DFT results

| Crystal | Symmetry | System | Theory | Remark | Specific surface energy [J m⁻²] |
|---|---|---|---|---|---|
| Fe3PtNi2(1 0 0) | Pmma, #51 | film thickness 7.3 Å | PBEsol | - | 2.67 |
| Zr3Ti2Ag(1 0 1) | P4/mmm, #123 | film thickness 11.9 Å | r2SCAN+SOC | doubtful: it includes the strain energy of another functional's geometry | 1.77 |
| TiIrAu(1 0 0) | C2/m, #12 | film thickness 13.1 Å | GAM | doubtful: it includes the strain energy of another functional's geometry | 1.66 |
| Ti4Ga5Sn(1 1 0) | P4/m, #83 | film thickness 9.0 Å | MACE-MPA-0 (machine-learned potential) | - | 1.72 |
| L12 AgCu3(1 1 1) | Pm-3m, #221 | film thickness 6.4 Å | EAM (force field) | - | 1.07 |
| YCuBi2(1 0 0) | P4/nmm, #129 | film thickness 4.5 Å | r2SCAN+D3(BJ) | - | 0.72 |
| Hf4Pd(1 1 0) | I4/mmm, #139 | film thickness 9.0 Å | BLYP | doubtful: it includes the strain energy of another functional's geometry | 1.36 |
| Sc4Co2Au(0001) | R-3m, #166 | film thickness 7.1 Å | HSE06 | doubtful: it includes the strain energy of another functional's geometry | 1.30 |
| LiLuNiGe(1 1 0) | F-43m, #216 | film thickness 8.7 Å | r2SCAN | - | 0.94 |
| GdScGe(1 0 0) | I4/mmm, #139 | film thickness 8.4 Å | r2SCAN | doubtful: it includes the strain energy of another functional's geometry | 1.29 |
| CoNi4 | I4/m | (001) surface, 6.9 Å film | r2SCAN+rVV10 | - | 2.86 |
| CrFeSi(1 1 0) | F-43m, #216 | film thickness 9.4 Å | HSE06 | doubtful: it includes the strain energy of another functional's geometry | 3.10 |